According to r²SCAN, RuAl (CsCl prototype), Σ5 (210)[001] symmetric tilt GB, Cl on Al site (A = 1.19 nm² per solute) (remark: not checked against measurements; the host has moments that may be an artifact) has a Δ(2γ_int) per solute atom in the Rice-Wang model, solute at its most stable site on either fracture surface (negative = embrittling) of -3.75 eV, a ΔW$_{sep}$ per unit area with the solute on its preferred fracture surface, at the most stable site of -0.50 J m-2 and a solute segregation energy to the free surface of RuAl, substitutional bulk reference, most favourable site on either fracture surface (negative favours segregation) of -4.89 eV.
According to r²SCAN, cobalt segregated at the Ru(0001)∥N-terminated WC-type TaN(0001) coincidence interface (area per solute 1.01 nm², supercell with 16:13 surface cells, rotation angle 13.9°, in-plane strains in TaN of 2.2% and 2.2%) (remark: this method missed its lab check; an idealized interface, with no sites tried inside the TaN; the fracture surfaces are metastable) has a Rice-Wang change in work of separation per solute atom, solute on the TaN fracture surface (negative if embrittling) of 0.01 eV and a W$_{sep}$(segregated) − W$_{sep}$(clean) per unit area, solute on the TaN fracture surface of 0.00 J m-2.
According to GGA-PBEsol, Re at the coincidence interface of Mo(110) with bcc Ta(110) (one solute atom per 0.63 nm², matched at 9:8 surface cells, rotated by 19.5°, Ta strained by 1.1% and 1.1%) (remark: the same calculation in r2SCAN missed its lab check; an idealized interface, with no sites tried inside the Ta; an atom of the conductor has entered the other material) has a solute-induced change in the work of separation per solute atom in the Rice-Wang model, solute on the Mo side after fracture (negative = embrittling) of 0.27 eV.
According to r²SCAN, Si on an Al site at the Σ9 (221)[1$\bar{1}$0] symmetric tilt grain boundary of CsCl-structured NiAl (A = 0.74 nm² per solute) (remark: not checked against measurements; the cut leaves faces that lie above the crystal's plain ones) has a Δ(2γ_int) per solute atom in the Rice-Wang model, solute at its most stable site on either fracture surface (negative = embrittling) of -0.21 eV, a ΔW$_{sep}$ per unit area with the solute on its preferred fracture surface, at the most stable site of -0.05 J m-2 and a solute segregation energy to the free surface of NiAl, substitutional bulk reference, most favourable site on either fracture surface (negative favours segregation) of -0.63 eV.
According to RPBE, interstitial N at the metastable form of the coincidence interface of Al3Sc(111) with N-terminated wurtzite AlN(000-1) (area per solute 1.16 nm², supercell with 4:13 surface cells, rotation angle 13.9°, in-plane strains in AlN of 3.2% and 3.2%) (remark: the same calculation in r2SCAN missed its lab check; an idealized interface, with no sites tried inside the AlN; the clean interface may be only metastable; the fracture surfaces are metastable; the conductor would break within itself first; includes a transfer of charge that parted faces wouldn't have) has a Rice-Wang change in work of separation per solute atom, solute on the AlN fracture surface (negative if embrittling) of 1.17 eV.
At the RPBE level, Nb-doped Σ7 (21$\bar{3}$0)[0001] symmetric tilt grain boundary of hcp Ru (A = 0.61 nm² per solute) (remark: only its sign in r2SCAN was checked against measurements; the host has moments that may be an artifact) shows a change in Griffith work of interfacial separation per solute atom (Rice-Wang, negative if embrittling), solute kept at the site where cleavage finds it of 0.50 eV.
At the GGA-PBEsol level, boron on Si sites in the tetragonal WSi$_{2}$(110) / Ta-terminated WC-type TaN(0001) coincidence interface (area per solute 0.71 nm², supercell with 4:9 surface cells, rotation angle 0.2°, in-plane strains in TaN of 3.1% and 2.3%) (remark: the same calculation in r2SCAN missed its lab check; an idealized interface, with no sites tried inside the TaN; the conductor would break within itself first) shows a Rice-Wang change in work of separation per solute atom, solute on the TaN fracture surface (negative if embrittling) of 0.89 eV.
At the GGA-PBEsol level, O at the Σ7 (321)[-111] symmetric tilt grain boundary in fcc Ir (one solute atom per 0.83 nm²) (remark: only its sign in r2SCAN was checked against measurements) shows a Δ(2γ_int) per solute atom in the Rice-Wang model, solute at its most stable site on either fracture surface (negative = embrittling) of -3.38 eV.
At the GGA-PBEsol level, Cl→Al substitution (Cl in place of Al) at the Σ3 (111)[1-10] symmetric tilt GB in CsCl-structure RhAl (solute concentration at the boundary of 1 atom/0.61 nm²) (remark: not checked against measurements; the fracture surfaces are metastable) shows a Δ(2γ_int) per solute atom in the Rice-Wang model, solute at its most stable site on either fracture surface (negative = embrittling) of -3.20 eV.
According to GGA-PBEsol, Cl at the Σ9 (221)[1-10] symmetric tilt grain boundary in fcc Cu (one solute atom per 0.77 nm²) (remark: only its sign in r2SCAN was checked against measurements) has a Δ(2γ_int) per solute atom in the Rice-Wang model, solute at its most stable site on either fracture surface (negative = embrittling) of -3.14 eV.
At the GGA-PBEsol level, Re at the Σ5 (310)[001] symmetric tilt grain boundary in bcc Mo (one solute atom per 0.78 nm²) (remark: only its sign in r2SCAN was checked against measurements) shows a Δ(2γ_int) per solute atom in the Rice-Wang model, solute at its most stable site on either fracture surface (negative = embrittling) of 0.16 eV.
According to r²SCAN, interstitial O at the coincidence interface of tetragonal MoSi2(110) with Ru(0001) (one solute atom per 1.24 nm², matched at 7:19 surface cells, rotated by 4.2°, Ru strained by 1.6% and 1.3%) (remark: this method missed its lab check; an idealized interface, with no sites tried inside the Ru; the conductor would break within itself first) has a solute-induced change in the work of separation per solute atom in the Rice-Wang model, solute on the Ru side after fracture (negative = embrittling) of -2.82 eV and a change in the Griffith work of interfacial separation due to the solute (solute on the Ru fracture surface) of -0.36 J m-2.
At the RPBE level, interstitial H at the coincidence interface of C54 TiSi2(001) with Si-terminated 3C-SiC(111) (one solute atom per 0.59 nm², matched at 3:7 surface cells, rotated by 10.7°, SiC strained by 1.6% and 1%, with a the shortest axis and c the longest) (remark: the same calculation in r2SCAN missed its lab check; an idealized interface, with no sites tried inside the SiC) shows a Rice-Wang change in work of separation per solute atom, solute on the TiSi$_{2}$ fracture surface (negative if embrittling) of -0.46 eV.
According to RPBE, interstitial B at the Σ5 (310)[001] STGB in L1_2-ordered Al$_{3}$Sc (A = 1.06 nm² per solute) (remark: not checked against measurements) has a Δ(2γ_int) per solute atom in the Rice-Wang model, solute at its most stable site on either fracture surface (negative = embrittling) of -0.04 eV.
At the r²SCAN level, C interstitial at the coincidence-site-lattice interface between RuAl(110) and Si-terminated 3C-SiC(111) (area per solute 1.64 nm², supercell with 13:20 surface cells, rotation angle 16.1°, in-plane strains in SiC of 0.8% and -1.3%) (remark: this method missed its lab check; an idealized interface, with no sites tried inside the SiC; the host has moments that may be an artifact; includes a transfer of charge that parted faces wouldn't have) shows a Rice-Wang change in work of separation per solute atom, solute on the SiC fracture surface (negative if embrittling) of -0.67 eV and a W$_{sep}$(segregated) − W$_{sep}$(clean) per unit area, solute on the SiC fracture surface of -0.07 J m-2.
According to RPBE, P substitution for Si at the (110) TB in MnP-type NiSi (A = 0.68 nm² per solute) (remark: not checked against measurements; the fracture surfaces are metastable) has a Δ(2γ_int) per solute atom in the Rice-Wang model, solute at its most stable site on either fracture surface (negative = embrittling) of -0.73 eV.
At the RPBE level, S at the coincidence interface of Cu(111) with Ti-terminated TiN(111) (one solute atom per 0.66 nm², matched at 4:3 surface cells, rotated by 30°, TiN strained by -2.4% and -2.4%) (remark: the same calculation in r2SCAN missed its lab check; an idealized interface, with no sites tried inside the TiN; the conductor would break within itself first) shows a Rice-Wang change in work of separation per solute atom, solute on the TiN fracture surface (negative if embrittling) of -3.03 eV.
According to GGA-PBEsol, Sb replacing Si at the (112)[1$\bar{1}$0] STGB in C11b MoSi$_{2}$ (A = 0.82 nm² per solute) (remark: not checked against measurements) has a Δ(2γ_int) per solute atom in the Rice-Wang model, solute at its most stable site on either fracture surface (negative = embrittling) of -1.76 eV.
At the GGA-PBEsol level, Mo at the coincidence interface of Ru(0001) with Al-terminated α-Al2O3(0001) (area per solute 0.76 nm², supercell with 3:1 surface cells, rotation angle 30°, in-plane strains in Al$_{2}$O$_{3}$ of -1.6% and -1.6%) (remark: the same calculation in r2SCAN missed its lab check; an idealized interface, with no sites tried inside the Al2O3; the cell's two interfaces act on each other across the thin layer) shows a solute-induced change in the work of separation per solute atom in the Rice-Wang model, solute on the Ru side after fracture (negative = embrittling) of 0.04 eV.
According to r²SCAN, P-for-Si substitution at the CSL interface of tetragonal WSi$_{2}$(110) and TiN(111) (Ti-terminated) (area per solute 0.71 nm², supercell with 4:9 surface cells, rotation angle 0.2°, in-plane strains in TiN of 1.2% and 0.4%) (remark: this method missed its lab check; an idealized interface, with no sites tried inside the TiN; the conductor would break within itself first) has a Rice-Wang change in work of separation per solute atom, solute on the TiN fracture surface (negative if embrittling) of -0.66 eV and a W$_{sep}$(segregated) − W$_{sep}$(clean) per unit area, solute on the TiN fracture surface of -0.15 J m-2.
At the RPBE level, S substituting for Mo at the coincidence interface of tetragonal MoSi2(110) with Si-terminated 3C-SiC(111) (area per solute 0.71 nm², supercell with 4:9 surface cells, rotation angle 0.1°, in-plane strains in SiC of -2% and -2.3%) (remark: the same calculation in r2SCAN missed its lab check; an idealized interface, with no sites tried inside the SiC) shows a Rice-Wang change in work of separation per solute atom, solute on the MoSi$_{2}$ fracture surface (negative if embrittling) of -1.67 eV.
At the GGA-PBEsol level, O at the coincidence-lattice interface between Rh(111) and Si-terminated 3C-SiC(111) (area per solute 0.75 nm², supercell with 4:3 surface cells, rotation angle 30°, in-plane strains in SiC of 0.7% and 0.7%) (remark: the same calculation in r2SCAN missed its lab check; an idealized interface, with no sites tried inside the SiC; the conductor would break within itself first) shows a solute-induced change in the work of separation per solute atom in the Rice-Wang model, solute on the Rh side after fracture (negative = embrittling) of -1.83 eV.
At the GGA-PBEsol level, interfacial N in the Rh(111)/Ti-TiN(111) coincidence interface (Ti-terminated TiN) (area per solute 1.00 nm², supercell with 16:13 surface cells, rotation angle 13.9°, in-plane strains in TiN of -0.4% and -0.4%) (remark: the same calculation in r2SCAN missed its lab check; an idealized interface, with no sites tried inside the TiN; the conductor would break within itself first) shows a Rice-Wang change in work of separation per solute atom, solute on the TiN fracture surface (negative if embrittling) of -2.13 eV.
At the GGA-PBEsol level, S on an interfacial Si site (coincidence interface, Si-terminated CoSi$_{2}$(111) / Ru(0001)) (areal solute density 1/0.86 nm⁻², commensurate 7:13 surface cells, θ = 5.2°, ε(Ru) = 2%, 2%) (remark: the same calculation in r2SCAN missed its lab check; an idealized interface, with no sites tried inside the Ru; the conductor would break within itself first) shows a Rice-Wang change in work of separation per solute atom, solute on the CoSi$_{2}$ fracture surface (negative if embrittling) of -1.32 eV.
According to r²SCAN, interstitial C at the coincidence interface of tetragonal MoSi$_{2}$(110) with Ti-terminated TiN(111) (area per solute 0.71 nm², supercell with 4:9 surface cells, rotation angle 0.1°, in-plane strains in TiN of 0.9% and 0.6%) (remark: this method missed its lab check; an idealized interface, with no sites tried inside the TiN; the conductor would break within itself first) has a Rice-Wang change in work of separation per solute atom, solute on the TiN fracture surface (negative if embrittling) of -0.76 eV and a W$_{sep}$(segregated) − W$_{sep}$(clean) per unit area, solute on the TiN fracture surface of -0.17 J m-2.
At the GGA-PBEsol level, B at the coincidence interface of Mo(110) with TiN(001) (one solute atom per 0.84 nm², matched at 12:10 surface cells, rotated by 26.2°, TiN strained by -1.9% and -4.1%) (remark: the same calculation in r2SCAN missed its lab check; an idealized interface, with no sites tried inside the TiN; the fracture surfaces are metastable) shows a solute-induced change in the work of separation per solute atom in the Rice-Wang model, solute on the Mo side after fracture (negative = embrittling) of 1.17 eV.
At the RPBE level, P replacing Si at the (114)[1$\bar{1}$0] STGB in C11b WSi$_{2}$ (A = 0.82 nm² per solute) (remark: not checked against measurements) shows a Δ(2γ_int) per solute atom in the Rice-Wang model, solute at its most stable site on either fracture surface (negative = embrittling) of -0.81 eV.
At the GGA-PBEsol level, Cl impurity at the Σ5 (310)[001] symmetric tilt grain boundary in face-centered cubic Rh (A = 0.91 nm² per solute) (remark: only its sign in r2SCAN was checked against measurements) shows a change in Griffith work of interfacial separation per solute atom (Rice-Wang, negative if embrittling), solute kept at the site where cleavage finds it of -3.62 eV.
At the RPBE level, interstitial O at the coincidence interface of C54 TiSi2(001) with bcc Ta(110) (1 solute atom per 1.18 nm², 6:15 surface cell match, 10.7° rotation, Ta strained by 1.6% and 0.2%, a < b < c setting) (remark: the same calculation in r2SCAN missed its lab check; an idealized interface, with no sites tried inside the Ta; the conductor would break within itself first) shows a solute-induced change in the work of separation per solute atom in the Rice-Wang model, solute on the Ta side after fracture (negative = embrittling) of -1.64 eV.
At the r²SCAN level, Co at the coincidence-site interface formed by Cu(111) and 3C-SiC($\bar{1}$$\bar{1}$$\bar{1}$) with C termination (area per solute 0.72 nm², supercell with 13:9 surface cells, rotation angle 13.9°, in-plane strains in SiC of -1.4% and -1.4%) (remark: this method missed its lab check; an idealized interface, with no sites tried inside the SiC; may not be fully relaxed; includes a transfer of charge that parted faces wouldn't have) shows a Rice-Wang change in work of separation per solute atom, solute on the SiC fracture surface (negative if embrittling) of -0.07 eV and a W$_{sep}$(segregated) − W$_{sep}$(clean) per unit area, solute on the SiC fracture surface of -0.02 J m-2.
At the RPBE level, C at the coincidence interface of Ru(0001) with Ti(0001) (one solute atom per 1.01 nm², matched at 16:13 surface cells, rotated by 13.9°, Ti strained by 2.2% and 2.2%) (remark: the same calculation in r2SCAN missed its lab check; an idealized interface, with no sites tried inside the Ti; a lower, rearranged form isn't counted; the conductor would break within itself first) shows a solute-induced change in the work of separation per solute atom in the Rice-Wang model, solute on the Ru side after fracture (negative = embrittling) of 0.28 eV.
At the RPBE level, C at the Cu(111)/Ta$_{2}$N(0001) coincidence interface (trigonal Ta$_{2}$N, Ta-terminated) (area per solute 0.72 nm², supercell with 13:9 surface cells, rotation angle 13.9°, in-plane strains in Ta$_{2}$N of -1.2% and -1.2%) (remark: the same calculation in r2SCAN missed its lab check; an idealized interface, with no sites tried inside the Ta2N; the conductor would break within itself first) shows a solute-induced change in the work of separation per solute atom in the Rice-Wang model, solute on the Cu side after fracture (negative = embrittling) of 1.72 eV.